{"compound": "MgY2Au", "space_group": "P4/mmm", "system": "(110) surface, 7.8 Å film", "method": "r2SCAN+D3(BJ)-ATM", "work function [eV]": 3.61}